Compound & Symmetry & System & Method & Remark & Result \\
\hline
amorphous In-Ga-Zn-O (In:Ga:Zn = 2:3:1) & - & O atom (bonded to 1 In and 2 Ga at 1.83 to 2.18 Å) (the higher in coupling of 2 such), defect-free, quenched sample 7 & HSE06 on r2SCAN geometries & such values missed their lab check; a learned potential made the glass & ¹⁷O quadrupole coupling constant (C_Q) 4.08 MHz \\
amorphous SiO₂ with a surface OH density of 4.1 nm⁻² & - & reaction O-H* + O-SiHMe(OEt)* → (O)2SiHMe* + EtOH (later ligand exchange; following O-H* + SiHMe(OEt)2 → O-SiHMe(OEt)* + EtOH; the grafted Si is bonded to one O of the surface), 1.45 nm² cell & rev-vdW-DF2//r2SCAN+rVV10 & not checked against measurements; one patch of a glass that a learned potential made; the reference surface relaxed to a lower form & energy of the separated products relative to the initial state 0.85 eV; energy change to the adsorbed products, before desorption 0.46 eV; ΔE_des (gaseous product) 0.39 eV \\
reaction Co(tmeda)Cl2* → CoCl2* + tmeda* on Si-terminated CoSi2(111) precovered with 5.4 CH3 per nm² & - & 1.49 nm² cell, tmeda: tetramethylethylenediamine & r2SCAN+rVV10//rev-vdW-DF2 & the same calculation in rev-vdW-DF2 missed its lab check on clean surfaces' barriers; the surface itself rearranges; any barrier to entering the layer is left out; DFT didn't follow the whole path & E_a,app (from the gas-phase reactant) -0.94 eV \\
amorphous In-Zn-O with In:Zn = 5:1 & - & In atom (bonded to 6 O; 3.53 Å from the defect) at interstitial H (charge -1; as a hydroxyl; nearest metals In at 2.6 Å, In at 3.0 Å, In at 3.0 Å, In at 3.3 Å and In at 3.3 Å) & r2SCAN & not checked against measurements; a learned potential made the glass; the structure isn't a minimum in HSE06; it may ionize in a larger cell; metals trap two of the electrons, and in HSE06 such forms are almost never as stable as charge +1; includes a lasting rearrangement of the glass; without the cell's charged background, about 0.2 eV higher per unit of positive charge; with the core hole its sign may differ & initial-state In 1s core-level shift (CLS) from the mean In binding energy in the defect-free film 0.18 eV; In 1s binding energy shift in the initial-state approximation, relative to the same atom without the defect 0.17 eV \\
amorphous In-Ga-Zn-O (In:Ga:Zn = 4:1:1) & - & Ga atom (neighbours O at 1.82 and 1.83 Å; H at 1.72 Å; nearest metal In at 3.02 Å; 1.72 Å from the defect) with the most spin in its sphere at an O vacancy holding one H (charge 0; as H on metal; the missing O was bonded to 3 In; nearest metals Ga at 2.0 Å, In at 2.3 Å, In at 2.3 Å, In at 2.6 Å and In at 3.7 Å) & LAK on r2SCAN geometries & a learned potential made the glass; the structure isn't a minimum in HSE06; it may ionize in a larger cell; this form is never the stable one in HSE06 & spin-up minus spin-down s-electron count in the atomic PAW sphere 0.111 electrons; p spin population ρ_p inside the atom's PAW sphere 0.114 electrons; n_d↑ − n_d↓ in the atom's PAW sphere 0.004 electrons \\
an extra Ti atom in amorphous Si4O5N2 & - & charge 0, mean over cells' lowest sites & DD-PBE0 on r2SCAN geometries & not checked against measurements; a learned potential made the glass & formation energy with μ_Ti set to the energy of an isolated Ti atom -3.67 eV \\
amorphous In-Ga-O with In:Ga = 1:5 & - & O atom (of a hydroxyl; neighbours Ga at 1.99 Å (which has 5 O), Ga at 1.99 Å (4 O), Ga at 2.03 Å (5 O); H at 0.998 Å; 1.0 Å from the defect) at an O vacancy with two H 4.2 and 7.2 Å away (charge +2; as one H on metal and a hydroxyl; the missing O was bonded to 3 Ga; the metals nearest to the vacant site are Ga at 1.9 Å, Ga at 2.2 Å, Ga at 2.3 Å, Ga at 3.0 Å and Ga at 3.0 Å) & LAK ΔSCF on r2SCAN geometries & a learned potential made the glass; without the cell's charged background, about 0.2 eV higher per unit of positive charge & core-electron binding energy shift ΔCEBE of O 1s from the O mean in the defect-free film 2.16 eV \\
amorphous Ga₂O₃ & - & Ga atom (bonded to 4 O at 1.81 to 1.94 Å), defect-free, quenched sample 7 & HSE06 on r2SCAN geometries & such values missed their lab check; a learned potential made the glass & ⁷¹Ga quadrupolar coupling constant C_Q 15.4 MHz \\
aqueous cleavage of the Si-O bond of Si(C(CH3)3)(OH)2-OSiH3 (a cluster model of a low-k film or a silane's monolayer) by water & - & 3 further explicit waters, in pure water, associative path & r2SCAN-D4/SMD//B3LYP-D4 & this method missed its lab check; the change with temperature is unreliable & decadic logarithm of the Eyring–Polanyi rate per bond in s⁻¹ at 80 °C in neat water -4.3; decadic logarithm of the Eyring–Polanyi rate per bond in s⁻¹ at 160 °C in neat water -3.0 \\
pristine (111) facet of Ir & - & ordered monolayer of the phosphonic acid C18H39O3P (R-PO(OH)2 → RPO3* + H2, R = octadecyl), 4.49 molecules per nm², 2 per cell & r2SCAN+rVV10 on rev-vdW-DF2 geometries & this kind of calculation missed its lab check; such changes were mostly too negative & ΔWF upon coating -1.71 eV \\
TiTaN2 & I41/amd & In migration by the vacancy mechanism, an ordered alloy, on N's site, paired with a vacancy of N & RPBE on r2SCAN geometries & the same calculation in r2SCAN missed its lab check; diffusion in real samples may be far faster & equilibrium-vacancy diffusion activation energy with the chemical potential set by N₂ 2.86 eV \\
(111) BaTiO₃/BaZrO₃ perovskite SL & - & 2 and 2 cation planes in turn, stress-free, space group P1, pseudocubic axes a ≤ b ≤ c, single domain at 0 K and fixed strain & PBEsol & the same calculation in r2SCAN+rVV10 missed its lab check; a very soft mode makes the permittivity uncertain normal to the layers; functionals disagree on whether it's polar; the cell is polar, so this may be a frozen ferroelectric's response & mean static dielectric constant ε_0 337; zero-frequency relative permittivity along the layer normal 164; static k-value in the a direction 710; total (electronic + ionic) dielectric constant along b 179; static k value in the c direction 126 \\
Ru(CH3)Cl(CO)3 adsorbed on Al/Ru-terminated RuAl(110) & - & - & r2SCAN+rVV10//rev-vdW-DF2 & the same calculation in rev-vdW-DF2 missed its lab check; the slab's lower magnetic state isn't used & formation energy w.r.t. Ru(s) + CH₄(g) + H₂O(g) + HCl(g) + H₂(g) 2.25 eV \\
reaction Mo(N(CH3)2)4* → Mo(CH3NCH2)(N(CH3)2)3* + H* on Si-terminated tetragonal MoSi2(112) precovered with 4.8 H per nm² & - & 1.65 nm² cell & r2SCAN+rVV10//rev-vdW-DF2 & the same calculation in rev-vdW-DF2 missed its lab check on clean surfaces' barriers; the surface itself rearranges; the clean surface was searched harder than the layer; the clean surface's value is doubtful & ΔE_TS relative to the clean surface (gas-phase reference for both) -0.37 eV \\
monoclinic HfO₂ & P2₁/c & Sc_Hf-N_O associate, charge -1, spin 1/2, on the O site with 4 Hf at a mean 2.20 Å, about C1 symmetry, nucleus: Hf with 6 O at 2.03 to 2.29 Å and 1 N at 2.13 Å, 2.13 Å from the atom with the most spin & DD-PBE0 on HSE06 geometries & this charge is never the stable one; the isotropic part lacks core polarization & isotropic hyperfine coupling constant of ¹⁷⁷Hf -15.9 MHz; ¹⁷⁷Hf dipolar HFC A_dip (A∥ = A_iso + 2A_dip) 0.94 MHz \\
an extra Ni atom in amorphous TiSi2O6 & - & charge +2, Fermi level at mid-gap, mean over cells' lowest sites & DD-PBE0 on r2SCAN geometries & not checked against measurements; a learned potential made the glass; the glass settled further in some cells & formation energy with μ_Ni set to the energy of an isolated Ni atom -4.32 eV \\
O at an interstitial site near the interface between (1-100)-oriented 4H-SiC and its SiO₂ overlayer & - & 1.8 Å into the 4H-SiC from interface 2, bonded to 1 C + 1 Si at charge +2, bonded to 3 Si at charge -2 & r2SCAN & one site in one model; one charge is only metastable; includes a wider rearrangement of the stack; the defect moves or rebonds away from this site; the same calculation in HSE06 missed its lab check & +1/0 trap level above the valence band edge of 4H-SiC -0.83 eV; 0/-1 trap level above the valence band edge of 4H-SiC 4.46 eV; 0/-2 trap level above the valence band edge of 4H-SiC 3.13 eV \\
corundum (Al₂O₃) & - & V_O-La_Al associate, charge +1, spin 1/2, about C1 symmetry, nucleus: O with 4 Al at 1.92 to 2.00 Å, 4.25 Å from the atom with the most spin & HSE06 & - & ¹⁷O HFC principal value A_ii (lowest in magnitude) -14.9 MHz; principal component of A(¹⁷O) with the second-largest magnitude -15.0 MHz; largest-magnitude principal value of the ¹⁷O hyperfine tensor -23.5 MHz; core-polarization contribution to the ¹⁷O isotropic hyperfine coupling constant 1.77 MHz \\
zincite (ZnO) & - & V_Zn-Cd_Zn associate, in the lowest form on its migration path & r2SCAN & a rival form or path lies close; not checked against measurements & lowest of the three principal elastic dipole components, charge -2, Fermi level pinned to the VBM (positive = lattice dilation) 3.8 eV; median eigenvalue of P_ij for q = -2 and E_F = E_v (positive = lattice expansion) 6.5 eV; elastic dipole tensor, max. principal value (q = -2, E_F at VBM, > 0 for expansion) 7.4 eV \\
pristine molybdenum (110) substrate & - & C atom (in C14H20HfO; bonded to 2 C and Hf, and to Mo of the surface) of reacted Hf(MeCp)2Me(OMe) (rearranged), coverage 0.65 per nm² & PBEsol ΔSCF on r2SCAN+rVV10 geometries & its lab check passed, but had no case like this; other products may be lower & C 1s core-level binding energy relative to E_F (calibrated against one experimental peak) 283.43 eV \\
reaction ScCp3(g) + 1/2 Si2H6(g) → ScSi(s) + 3 CpH(g) & - & - & CCSD(T) with measured sublimation enthalpies and rev-vdW-DF2's formation energy of the solid & - & Δ_rH(298 K) 1.56 eV \\
decomposition SiI₃OCH(CH₃)₂* → CH₃CH(CH₃)O* + SiI₃* on Si/Ti-terminated C54-structured TiSi₂(131) (axes a < b < c) & - & - & r2SCAN+rVV10//rev-vdW-DF2 & the same calculation in rev-vdW-DF2 missed its lab check; it probably has a faster way to split & E_a,app (from the gas-phase reactant) -2.19 eV \\
ordinary Ge–Ge bond in the vicinity of the interface of nitrided GeO₂ with (001) germanium & - & 0.1 Å into the amorphous GeO2 from interface 2, at a site bonded to 3 Ge + 1 O & TASK & one site in one model; one charge is only metastable; the same calculation in HSE06 missed its lab check & energy of the 0/-2 charge transition level above the valence-band maximum of germanium 1.08 eV \\
Ta(CH₃O)₂Br₃ + CH₃OH → Ta(CH₃O)₃Br₂ + HBr protolysis transition state in the gas phase & - & singlet path & ωB97X-D3(BJ) & - & length of the forming H–Br bond 1.52 Å; Mayer bond order of the forming H-Br bond 0.76 \\
amorphous In-Ga-Zn-O (In:Ga:Zn = 1:1:2) & - & O atom (bonded to 1 In, 1 Ga and 1 Zn; 3.52 Å from the defect) at an O vacancy (charge +2; the missing O was bonded to 4 Zn; nearest metals Zn at 2.2 Å, Zn at 2.5 Å, Zn at 2.6 Å, Ga at 3.3 Å and Ga at 3.6 Å) & HSE06 on r2SCAN geometries & such values missed their lab check; a learned potential made the glass & ¹⁷O quadrupole coupling constant (C_Q) 4.38 MHz \\
4H-SiC & - & Ga_Si-B_Si associate, 4H polytype, charge -1, spin 1/2, on the hexagonal site of Si and the hexagonal site of Si, about C1 symmetry, nucleus: C with 4 Si at 1.88 to 1.89 Å, 2.96 Å from the atom with the most spin & PBEsol on HSE06 geometries & - & ¹³C isotropic hyperfine parameter a_iso 5.15 MHz; b(¹³C) (where A∥ = a + 2b) 6.20 MHz; Voronoi spin population of the atom 0.056 electrons \\
CH₃-terminated Si(111) (one CH₃ per surface Si atom) & - & F atom (bonded to Si of the surface) of reacted ClF3 (split into ClF (with no bond to the surface), CH3F (with CH3 from the slab, with no bond to the surface) and F (on Si)), coverage 0.87 per nm² & HSE06 ΔSCF on r2SCAN+rVV10 geometries & other products may be lower & F 1s BE (vs. E_vac of the adsorbate-free surface, one-point calibration to experiment) 689.47 eV \\
gas-phase abstraction Ir(Me-amd)(CO)₂ + NH₂ → Ir(CH₃NC(CH₂)NCH₃)(CO)₂ + NH₃ & - & Me-amd: N,N'-dimethylacetamidinate & PBE0-D3(BJ)//ωB97X-D3(BJ) & the same calculation in ωB97M-V missed its lab check on transition metals' reaction enthalpies & enthalpy of reaction at 298 K -49.6 kJ/mol \\
amorphous In-Ga-Zn-O (In:Ga:Zn = 1:3:6) & - & O atom (bonded to 1 In and 3 Zn at 1.98 to 2.09 Å), defect-free, quenched sample 8 & HSE06 on r2SCAN geometries & such values missed their lab check; a learned potential made the glass & ¹⁷O quadrupole coupling constant (C_Q) 1.44 MHz \\
wurtzite AlN & - & Li_Al-Ga_Al associate, charge +1, spin 3/2, about Cs symmetry, nucleus: Li with 4 N at 2.01 to 2.10 Å, part of the defect, 2.09 Å from the atom with the most spin & HSE06 & - & atomic d spin population ρ_d (PAW sphere) 0.001 electrons \\
In+Lu co-substituted rocksalt AlN (cation-site fractions: 4.17% In, 4.17% Lu) & - & stress-free, one quasi-random Al44In2Lu2N48 cell & LDA & not checked against measurements & cell length a 4.081 Å \\
InSb (F-43m) with Sn on 6.25% of the In sites (9.0×10²⁰ cm⁻³) & - & periodic array of neutral dopants, at the undoped r2SCAN+rVV10 lattice, no spin-orbit coupling & HSE06 on r2SCAN geometries & this method missed its lab check & theoretical doped-minus-undoped band gap difference using the host-like band edges -0.140 eV \\